compound  symmetry  method  result
hexagonal Mg2RuGa  P6_3/mmc  HSE06  density of states within about 0.2 eV of the Fermi level 0.483 states/eV per atom
tetragonal Hf2TaIn  P4/mmm  PBEsol  density of states within about 0.2 eV of the Fermi level 0.889 states/eV per atom; mean Fermi velocity 3.733 10⁵ m/s; shear modulus (Hill average) 49.09 GPa; Young's modulus (Hill average) 130.0 GPa; elastic constant C11 160.5 GPa; elastic constant C12 127.0 GPa